Calculated properties

1. BiBa₃P [P2₁/c, monoclinic]: HSE06 calculated lowest direct bandgap 1.17 eV, calculated band gap including spin-orbit coupling 0.84 eV, calculated smallest direct gap including spin–orbit coupling (SOC) 1.00 eV
2. SrLa2Fe2O7 [I4/mmm]: r2SCAN+U calculated lowest direct bandgap 2.83 eV
3. SnBaS₂ [Pmn2₁, orthorhombic]: HSE06 calculated lowest direct bandgap 1.38 eV, calculated band gap including spin-orbit coupling 1.35 eV, calculated smallest direct gap including spin–orbit coupling (SOC) 1.35 eV [lab value: SnBaS2 (monoclinic, P21/c): band gap = 2.4 eV]
4. Nb₂Mg₃O₈ [Cmce, orthorhombic]: HSE06 calculated lowest direct bandgap 6.19 eV, calculated band gap including spin-orbit coupling 6.11 eV
5. PaGaTl₂F₈ [I4̄m2, tetragonal]: HSE06 calculated lowest direct bandgap 4.40 eV, calculated band gap including spin-orbit coupling 4.13 eV, calculated smallest direct gap including spin–orbit coupling (SOC) 4.19 eV
6. PaF₄ [P4̄2₁c, tetragonal]: HSE06 calculated lowest direct bandgap 2.94 eV
7. Cu2MgCr4S8 [R-3m]: HSE06 calculated lowest direct bandgap 1.61 eV
8. BaGeTe₃ [C2/m, monoclinic]: HSE06 calculated lowest direct bandgap 1.01 eV, calculated band gap including spin-orbit coupling 0.83 eV, calculated smallest direct gap including spin–orbit coupling (SOC) 0.84 eV
9. SrOHF [Pmn2₁, orthorhombic]: HSE06 calculated lowest direct bandgap 6.45 eV, calculated band gap including spin-orbit coupling 6.45 eV
10. Mn₂CaP₂ [P3̄m1, trigonal]: HSE06 calculated lowest direct bandgap 1.54 eV
11. NiV2O6 [P42/mnm]: HSE06 calculated lowest direct bandgap 1.54 eV
12. C₁₂H₁₃CdNO₆S₂ [P2₁, monoclinic]: r2SCAN+rVV10 calculated lowest direct bandgap 4.05 eV
13. ThCuNaS₃ [Cmcm, orthorhombic]: HSE06 calculated lowest direct bandgap 2.90 eV, calculated band gap including spin-orbit coupling 2.82 eV, calculated smallest direct gap including spin–orbit coupling (SOC) 2.89 eV
14. AuRb₄Cl₃ [Cmmm, orthorhombic]: HSE06 calculated lowest direct bandgap 3.98 eV, calculated band gap including spin-orbit coupling 3.91 eV, calculated smallest direct gap including spin–orbit coupling (SOC) 3.91 eV
15. Au₂CdF₈ [P4/mcc, tetragonal]: HSE06 calculated lowest direct bandgap 3.95 eV, calculated band gap including spin-orbit coupling 3.87 eV, calculated smallest direct gap including spin–orbit coupling (SOC) 3.87 eV
16. PdNa₂P₂O₇ [C2/c, monoclinic]: HSE06 calculated lowest direct bandgap 3.74 eV, calculated band gap including spin-orbit coupling 3.65 eV